Computed values

r²SCAN gives cubic Ca3InO [Pm-3m] a modulus of rigidity (G) of 30 GPa and a Young's modulus of elasticity of 76 GPa.

r²SCAN gives rhombohedral indium(III) sulfide (In2S3) [R3m] a modulus of rigidity (G) of 15 GPa and a Young's modulus of elasticity of 39 GPa.

r²SCAN gives hexagonal lanthanum metaborate (LaB3O6) [P63] a modulus of rigidity (G) of 74 GPa and a Young's modulus of elasticity of 191 GPa.

LDA predicts that Nb6SnAs [F4132] has a modulus of rigidity (G) of 83 GPa and a Young's modulus of elasticity of 219 GPa.

r²SCAN gives rhombohedral AgBe3AlO5 [R3m] a modulus of rigidity (G) of 91 GPa and a Young's modulus of elasticity of 236 GPa.

r2SCAN+U gives NbV3O8 [Cm] a modulus of rigidity (G) of 56 GPa and a Young's modulus of elasticity of 151 GPa.

r²SCAN gives cubic perovskite CaNiH3 a modulus of rigidity (G) of 61 GPa and a Young's modulus of elasticity of 151 GPa.

r²SCAN gives Sr2Sb2O5 [P21/m] a modulus of rigidity (G) of 28 GPa and a Young's modulus of elasticity of 70 GPa.

r2SCAN+U gives tetragonal Mg19CoO20 [P4/mmm] a modulus of rigidity (G) of 132 GPa and a Young's modulus of elasticity of 313 GPa.

r²SCAN gives orthorhombic ScCoSi3 [Cmmm] a modulus of rigidity (G) of 80 GPa and a Young's modulus of elasticity of 200 GPa.

r2SCAN+rVV10 predicts that tetragonal beryllium selenate (BeSeO4) [I-4] has a modulus of rigidity (G) of 30 GPa and a Young's modulus of elasticity of 70 GPa.

r²SCAN predicts that cubic LiPtCu6 [Fm-3m] has a modulus of rigidity (G) of 55 GPa and a Young's modulus of elasticity of 147 GPa.

r²SCAN predicts that Ba6Sn2OS [P21/c] has a modulus of rigidity (G) of 16 GPa and a Young's modulus of elasticity of 42 GPa.

r²SCAN gives PdAuH [P4/mmm] a modulus of rigidity (G) of 21 GPa and a Young's modulus of elasticity of 62 GPa.

r²SCAN predicts that cubic Y6Al2BC [Fm-3m] has a modulus of rigidity (G) of 51 GPa and a Young's modulus of elasticity of 123 GPa.

r²SCAN predicts that alpha-triphosphorus pentanitride [C2/c] has a modulus of rigidity (G) of 93 GPa and a Young's modulus of elasticity of 231 GPa.

r²SCAN predicts that Sm2LuSi6N11 [P4bm] has a modulus of rigidity (G) of 102 GPa and a Young's modulus of elasticity of 250 GPa.

r²SCAN gives tetragonal CdBe3Te4 [I-42m] a modulus of rigidity (G) of 31 GPa and a Young's modulus of elasticity of 78 GPa.

r²SCAN gives FeAlN2 [P-4m2] a modulus of rigidity (G) of 91 GPa and a Young's modulus of elasticity of 236 GPa.

r2SCAN+D4 gives monoclinic BiAsO3 [P21] a modulus of rigidity (G) of 22 GPa and a Young's modulus of elasticity of 52 GPa.

r²SCAN gives HfTiN2 [P63/mmc] a modulus of rigidity (G) of 186 GPa and a Young's modulus of elasticity of 457 GPa.

r²SCAN predicts that Hf3B2N2 [R-3m] has a modulus of rigidity (G) of 199 GPa and a Young's modulus of elasticity of 478 GPa.

r²SCAN gives triclinic Ba2Ta5Nb10O32 [P1] a modulus of rigidity (G) of 73 GPa and a Young's modulus of elasticity of 186 GPa.

r²SCAN predicts that tetragonal BaLa2CoS5 [I4/mcm] has a modulus of rigidity (G) of 35 GPa and a Young's modulus of elasticity of 89 GPa.

r²SCAN predicts that hexagonal Li4Pd3Pt [P-6m2] has a modulus of rigidity (G) of 40 GPa and a Young's modulus of elasticity of 106 GPa.

r²SCAN predicts that orthorhombic CaHgTi2O6 [Pmn21] has a modulus of rigidity (G) of 73 GPa and a Young's modulus of elasticity of 184 GPa.

r²SCAN predicts that orthorhombic Sr2OCl2 [Ibam] has a modulus of rigidity (G) of 12 GPa and a Young's modulus of elasticity of 33 GPa.

r²SCAN gives tetragonal Cd4SnAs2Se3 [I-4m2] a modulus of rigidity (G) of 19 GPa and a Young's modulus of elasticity of 50 GPa.

r²SCAN gives hexagonal DyCu2Al3 [P6/mmm] a modulus of rigidity (G) of 79 GPa and a Young's modulus of elasticity of 191 GPa.

r²SCAN predicts that hexagonal ZnAl3ZrN5 [P63mc] has a modulus of rigidity (G) of 122 GPa and a Young's modulus of elasticity of 305 GPa.

r²SCAN predicts that triclinic Al2Ge2O7 [P-1] has a modulus of rigidity (G) of 138 GPa and a Young's modulus of elasticity of 347 GPa.

r²SCAN gives cubic CdSc4InO8 [F-43m] a modulus of rigidity (G) of 48 GPa and a Young's modulus of elasticity of 131 GPa.